First-principles data

With r2SCAN+rVV10 with HSE06 band edges, we obtain for a cubic SrPd2(110) contact on cubic magnesium germanide (110) (remark: this method failed a lab check: a barrier's change between two metals on one substrate) an n-type Schottky barrier height of 0.26 eV and a p-type Schottky barrier height of 0.16 eV.
Calculations on an orthorhombic copper monotelluride (001) contact on rhombohedral aluminum fluoride (0001) with r2SCAN+rVV10 with HSE06 band edges (remark: this method failed a lab check: a barrier's change between two metals on one substrate) yield an n-type Schottky barrier height of 2.19 eV and a p-type Schottky barrier height of 8.56 eV.
Calculations on the interface of Pt(001) on GaAs(001) with DFT (r2SCAN) (remark: an idealized interface; this method failed its lab check on Si and Ge) yield an n-type SBH of 0.59 eV and a p-type Schottky barrier height of 0.37 eV.
With r2SCAN+rVV10 with HSE06 band edges, we obtain for In(101) on La-ended La2SiO5(010) (X1 oxyorthosilicate structure) an n-type Schottky barrier height of 2.18 eV.
Calculations on ZrC on 3C-SiC(001) with r2SCAN with HSE06 band edges (remark: this method failed its lab check) yield an n-type Schottky barrier height of 0.10 eV and a p-type Schottky barrier height of 2.12 eV.
Calculations on 1L tin disulfide on a nickel(111) electrode with r2SCAN+rVV10 with HSE06 band edges (remark: the sheet didn't stay whole; this method failed a lab check: a barrier's change between two contacts, against spectra) yield an n-type Schottky barrier height of 0.325 eV and a p-type Schottky barrier height of 2.138 eV.
Calculations on a cubic scandium monoselenide (100) contact on orthorhombic lead zirconate (001) with r2SCAN+rVV10 with HSE06 band edges (remark: this method failed a lab check: a barrier's change between two metals on one substrate) yield an n-type Schottky barrier height of -0.05 eV and a p-type Schottky barrier height of 3.58 eV.
Calculations on a monoclinic Hf2Te(001) contact on trigonal GST(0001) with r2SCAN+rVV10 with HSE06 band edges (remark: this method failed a lab check: a barrier's change between two metals on one substrate) yield an n-type Schottky barrier height of -0.13 eV and a p-type Schottky barrier height of 0.47 eV.
Calculations on Sc in place of W at the interface of WSi2(110) on Si(001) (1.12×10¹⁴ per cm²) with hybrid DFT (HSE06) (remark: another sort of site lies lower; a lone dopant may differ; an idealized interface; the same calculation in r2SCAN failed its lab check) yield an n-type SBH of 0.85 eV and a p-type Schottky barrier height of 0.30 eV.
Calculations on a trigonal Ti6O(0001) contact on tetragonal InGaSb2(100) [zincblende (110)] with r2SCAN+rVV10 with HSE06 band edges (remark: this method failed a lab check: a barrier's change between two metals on one substrate) yield an n-type Schottky barrier height of -0.23 eV and a p-type Schottky barrier height of 0.34 eV.
With r2SCAN with HSE06 band edges, we obtain for TiRe on SiGe(001) (remark: this method failed its lab check) an n-type Schottky barrier height of 0.52 eV and a p-type Schottky barrier height of 0.52 eV.
Calculations on Pnma Ir2Si(010) on P-4m2 CdZnTe2(100) [zincblende (110)] with r2SCAN+rVV10 with HSE06 band edges (remark: this method failed a lab check: a barrier's change between two metals on one substrate) yield an n-type Schottky barrier height of 0.32 eV and a p-type Schottky barrier height of 1.21 eV.
With r2SCAN with hybrid band edges, we obtain for Zr0.8Sr0.2O1.8 on a gallium nitride substrate (remark: a learned potential made the glass; this method failed a lab check: barrier for electrons) a conduction-band edge of Zr0.8Sr0.2O1.8 above that of GaN of 1.583 eV.
With r2SCAN+rVV10 with HSE06 band edges, we obtain for an orthorhombic Ir3Si4(100) contact on rhombohedral CuRhO2(11-20) (remark: this method failed a lab check: a barrier's change between two metals on one substrate) an n-type Schottky barrier height of 1.34 eV and a p-type Schottky barrier height of 0.95 eV.
Calculations on 1L tin selenide on a gold(110) electrode with r2SCAN+rVV10 with HSE06 band edges (remark: this method failed a lab check: a barrier's change between two contacts, against spectra) yield an n-type Schottky barrier height of 0.776 eV and a p-type Schottky barrier height of 0.769 eV.
Calculations on VPd2 on top of β-Ga2O3(100) with r2SCAN with HSE06 band edges (remark: this method failed its lab check) yield an n-type Schottky barrier height of 0.50 eV and a p-type Schottky barrier height of 3.68 eV.